Computed values

ordered Si0.5Ge0.5 (Imm2, no. 44) (under biaxial strain of -2.4% in the (001) plane) was studied in GGA-PBEsol, where its strain energy per atom equals 12.34 meV atom⁻¹ and its mean in-plane normal stress in the tension-positive convention equals -3.735 GPa.

Within GGA-PBEsol, CoIrGe2 (Pmn21) is found to have a longitudinal sound velocity vl (polycrystalline) of 4.605 km s⁻¹, a transverse sound velocity vt of the polycrystalline aggregate of 2.212 km s⁻¹ and a Debye temperature derived from elastic moduli of 305.4 K.